When a neutral Si-on-Cu antisite (next to 8 Cu and 2 Si) in CaCu11Si (space group P-1) (26-atom cell, from the pure elements) is calculated with r²SCAN, the defect formation energy is 0.1 eV.
We ran HSE06 on a neutral Sb interstitial in Ga4AsSb3 (space group Cm) (32-atom cell, from the pure elements) (remark: doubtful: it includes the strain energy of another functional's geometry) and found that its defect formation energy is 3.7 eV.
We ran r²SCAN on a neutral Co antisite on the Al site in Al4CoFe2 (space group I4/mmm) (28-atom cell, from the pure elements) (remark: doubtful) and found that its defect formation energy is 0.6 eV.
When a neutral Si antisite on the Ge site (site 2 of 2) in ordered Sn0.25Si0.25Ge0.5 (space group Pmc2_1) (32-atom cell, from the pure elements) is calculated with PBEsol (remark: doubtful: it includes the strain energy of another functional's geometry), the defect formation energy is 0.1 eV.